In [P6_3/mmc, No. 194], (10-10) facet, 5.8 Å slab / PBE+D3 / surface energy σ: 0.45 J m⁻²; vs lab value: In (phase not stated): mean surface energy 0.674 J/m² (high temperature, printed temperature unit doubtful)
CuNi [Pm-3m, No. 221], (110) facet, 5.9 Å slab / EAM (force field) / surface energy σ: 2.48 J m⁻²
GeSiN2O [P2_1, No. 4], (100) facet, 4.8 Å slab / MACE-MPA-0 (machine-learned potential) / surface energy σ: 1.51 J m⁻²
CoRh [R-3m, No. 166], (11-20) facet, 7.9 Å slab / DFT (PBE) / surface energy σ: 2.20 J m⁻²
TaWSi4 [Cmmm], (010) surface, 11.9 Å film / r2SCAN+SOC (remark: doubtful: it includes the strain energy of another functional's geometry) / surface energy σ: 2.32 J m⁻²
Nb3V [Pmma], (100) surface, 9.6 Å film / DFT (PBEsol) / surface energy σ: 2.54 J m⁻²
AlIn2Sb3 [I-4m2, No. 119], (100) facet, 4.5 Å slab / PBEsol+D3(BJ) (remark: doubtful: it includes the strain energy of another functional's geometry) / surface energy σ: 0.65 J m⁻²
Cd2SSe [P3m1], (11-20) surface, 8.4 Å film / DFT (PBEsol) / surface energy σ: 0.32 J m⁻²